Compound; Case; Method; Remark; Binding energy Eb of the molybdenum 3d5/2 level with respect to the Fermi energy after calibration to one experimental line [eV]; EB(Mo 3d5/2) − EB(substrate Mo 3d5/2) [eV]; Initial-state part of BE(Mo 3d5/2) − BE(substrate Mo 3d5/2) [eV]; Relaxation contribution to the Mo 3d5/2 chemical shift with respect to the substrate peak [eV]
bare Mo(110); "surface Mo atom (bonded to H and 10 Mo, and to C of the adsorbate; level with the adsorbate-free surface's top heavy atom; one of 4 alike) beside intact adsorbed HfCp2Me2, coverage 0.89 per nm²"; r²SCAN ΔSCF on r²SCAN+rVV10 geometries; "its lab check passed, but had no case like this; partly dissociated, with a bond stretched by over 18%; at best metastable, as a reacted form is lower"; 227.74; -0.16; -0.05; -0.11